DFT results

crystal; case; theory; remark; log10 of the reactive sticking probability at 300 °C, assuming no blocking by the layer
reaction Ru(cymene)(tmm)* → Ru(cymene)* + tmm* on Ru(0001) precovered with 10.1 H per nm²; 1.59 nm² cell, cymene: p-cymene, tmm: trimethylenemethane; harmonic transition-state theory on RPBE//rev-vdW-DF2; "the search may have missed a lower arrangement of the layer; the path may rise further; any barrier to entering the layer is left out; only an estimate, as no saddle converged; may be too fast, as any rise to the separated fragments isn't counted"; -18.7
MoO₂Cl₂* → MoOCl₂* + O* on Mo(110) already carrying 5.3 × 10¹⁴ Cl adatoms/cm²; 1.12 nm² surface supercell; harmonic transition-state theory on r²SCAN+rVV10//rev-vdW-DF2; "the same calculation in rev-vdW-DF2 missed its lab check on clean surfaces' barriers; the layer rearranges into a higher form than its reference, and a lower one may exist; may be too fast, as any rise to the separated fragments isn't counted"; 0.0